Computed values

formula & symmetry & theory & remark & result & lab value \\
\hline
AuPdPt4 & P2/m & OFR2 & - & density of states within about 0.4 eV of the Fermi energy 1.333 states/eV per atom; mixing energy relative to Pt2Pd and Pt2Au in the I4/mmm structure -6.545 meV/atom & - \\
Nb2S6Ta & Cm & r2SCAN+D3(BJ) & - & density of states within about 0.4 eV of the Fermi energy 0.670 states/eV per atom; frequency of the highest optical mode at Γ in the computed cell 399.1 cm⁻¹; mixing energy relative to TaS2 and NbS2 in the R3m structure -1.031 meV/atom & - \\
Ta3Nb3S4 & Amm2 & r2SCAN+D3(BJ) & doubtful & density of states within about 0.4 eV of the Fermi energy 0.467 states/eV per atom & - \\
CrMoTa4Ti4 & P-1 & HSE06 hybrid DFT & - & density of states within about 0.4 eV of the Fermi energy 0.862 states/eV per atom; frequency of the highest optical mode at Γ in the computed cell 288.1 cm⁻¹; mixing energy relative to Ti2Ta2Mo and Ti2Ta2Cr in the C2/m structure 7.490 meV/atom & - \\
layered LiMoO2 & R-3m & HSE06 hybrid DFT & - & density of states within about 0.4 eV of the Fermi energy 0.188 states/eV per atom & - \\
TiNbMoGa & Cmm2 & r2SCAN+SOC & - & density of states within about 0.4 eV of the Fermi energy 0.479 states/eV per atom & - \\
Fe2O3 & R-3c & r2SCAN meta-GGA & - & density of states within about 0.4 eV of the Fermi energy 0.283 states/eV per atom; DOS spin polarization near EF -97.43 %; largest atomic spin magnetic moment 0.919 μ_B & ordered moment = 4.9 μB (α, for Fe, 4.2 K) \\
IrGeTe4 & P-1 & HSE06 hybrid DFT & - & density of states within about 0.4 eV of the Fermi energy 0.358 states/eV per atom & - \\